First-principles data

Crystal; Symmetry; Functional; Result
MgCa3Te4; Cmmm; r2SCAN+rVV10, harmonic; "r2SCAN frequency of the softest cell-doubling mode (imaginary shown as negative) 44 cm^-1; highest optical phonon frequency at the Gamma point calculated with r2SCAN without LO/TO splitting 238 cm^-1; frequency of the lowest-lying optic mode at the Brillouin-zone centre (r²SCAN, imaginary taken as negative) 56 cm^-1; r2SCAN phonon frequency averaged over all modes 126 cm^-1; zero-point energy (ZPE) calculated with r2SCAN 23.4 meV per atom; high-to-low edge ratio of the lowest-lying vibrational band gap at the r2SCAN level (1 if no gap opens) 1"
TaAg2KSe4; Ama2; r2SCAN+rVV10, harmonic; "r2SCAN frequency of the softest cell-doubling mode (imaginary shown as negative) -24 cm^-1; highest optical phonon frequency at the Gamma point calculated with r2SCAN without LO/TO splitting 279 cm^-1; frequency of the lowest-lying optic mode at the Brillouin-zone centre (r²SCAN, imaginary taken as negative) 12 cm^-1; maximum phonon frequency (r2SCAN) 284 cm^-1; frequency of the leading phonon instability in r²SCAN (negative, 0 if no mode is unstable) -24 cm^-1"
Pt3Te8; R-3; r2SCAN+rVV10, harmonic; "r2SCAN frequency of the softest cell-doubling mode (imaginary shown as negative) 37 cm^-1; highest optical phonon frequency at the Gamma point calculated with r2SCAN without LO/TO splitting 164 cm^-1; frequency of the lowest-lying optic mode at the Brillouin-zone centre (r²SCAN, imaginary taken as negative) 52 cm^-1; r2SCAN phonon frequency averaged over all modes 105 cm^-1; zero-point energy (ZPE) calculated with r2SCAN 19.5 meV per atom; high-to-low edge ratio of the lowest-lying vibrational band gap at the r2SCAN level (1 if no gap opens) 1"
Sn3Y2Sb; I41/amd; r2SCAN+rVV10, harmonic; "r2SCAN frequency of the softest cell-doubling mode (imaginary shown as negative) 24 cm^-1; highest optical phonon frequency at the Gamma point calculated with r2SCAN without LO/TO splitting 184 cm^-1; frequency of the lowest-lying optic mode at the Brillouin-zone centre (r²SCAN, imaginary taken as negative) 45 cm^-1; r2SCAN phonon frequency averaged over all modes 116 cm^-1; zero-point energy (ZPE) calculated with r2SCAN 21.6 meV per atom; high-to-low edge ratio of the lowest-lying vibrational band gap at the r2SCAN level (1 if no gap opens) 1"
Pt2SrAs2; P21/c; r2SCAN+rVV10, harmonic; "r2SCAN frequency of the softest cell-doubling mode (imaginary shown as negative) 31 cm^-1; highest optical phonon frequency at the Gamma point calculated with r2SCAN without LO/TO splitting 232 cm^-1; frequency of the lowest-lying optic mode at the Brillouin-zone centre (r²SCAN, imaginary taken as negative) 45 cm^-1; r2SCAN phonon frequency averaged over all modes 125 cm^-1; zero-point energy (ZPE) calculated with r2SCAN 23.2 meV per atom; top-to-bottom frequency ratio of the lowest-lying gap in the r2SCAN+vdW phonon spectrum (set to 1 in the absence of a gap) 1"
Tb5GeTe4; I4/m; r2SCAN+rVV10, harmonic; "r2SCAN frequency of the softest cell-doubling mode (imaginary shown as negative) 35 cm^-1; highest optical phonon frequency at the Gamma point calculated with r2SCAN without LO/TO splitting 201 cm^-1; frequency of the lowest-lying optic mode at the Brillouin-zone centre (r²SCAN, imaginary taken as negative) 51 cm^-1; r2SCAN phonon frequency averaged over all modes 110 cm^-1; zero-point energy (ZPE) calculated with r2SCAN 20.4 meV per atom; high-to-low edge ratio of the lowest-lying vibrational band gap at the r2SCAN level (1 if no gap opens) 1.13"
La2SbI2; P-3m1; r2SCAN+rVV10, harmonic; "r2SCAN frequency of the softest cell-doubling mode (imaginary shown as negative) 13 cm^-1; highest optical phonon frequency at the Gamma point calculated with r2SCAN without LO/TO splitting 162 cm^-1; frequency of the lowest-lying optic mode at the Brillouin-zone centre (r²SCAN, imaginary taken as negative) 55 cm^-1; r2SCAN phonon frequency averaged over all modes 93 cm^-1; zero-point energy (ZPE) calculated with r2SCAN 17.4 meV per atom; high-to-low edge ratio of the lowest-lying vibrational band gap at the r2SCAN level (1 if no gap opens) 1"
melilite-type ZnSr2Ge2OS6; -; r2SCAN+rVV10, harmonic; "r2SCAN frequency of the softest cell-doubling mode (imaginary shown as negative) 44 cm^-1; highest optical phonon frequency at the Gamma point calculated with r2SCAN without LO/TO splitting 686 cm^-1; frequency of the lowest-lying optic mode at the Brillouin-zone centre (r²SCAN, imaginary taken as negative) 63 cm^-1; r2SCAN phonon frequency averaged over all modes 229 cm^-1; zero-point energy (ZPE) calculated with r2SCAN 42.5 meV per atom; high-to-low edge ratio of the lowest-lying vibrational band gap at the r2SCAN level (1 if no gap opens) 1.06"